DFT results

r2SCAN with spin–orbit coupling predicts that K2NaIBr6 (P-1) has a valence spin splitting of 0.00 meV, a valence spin splitting coefficient α of 0.00 eV Å, a conduction spin splitting of 0.00 meV and a conduction spin splitting coefficient α of 0.00 eV Å.